Crystal & Space group & Case & Theory & dNN(Ga) at the dislocation core, q = -1 [Å] & net atomic charge of Ga at the dislocation core from Löwdin population analysis, charge state -1 [e] & Distance of the lowest-energy site from the dislocation core centre, charge state -1 [Å] & Percentage excess in Voronoi volume, in the pristine core, at its preferred site in charge state -1 [%] \\
\hline
SiC & P63mc & Ga on Si's site at the Si core of the basal 30° Shockley partial, 4H polytype, Burgers vector 1/3⟨1-100⟩, line along ⟨11-20⟩, glide plane (0001), core structure: glide set, with its core atoms paired along the line, one defect per 12.3 Å of line & r2SCAN meta-GGA & 2.02 & 0.57 & 2.7 & 4.3 \\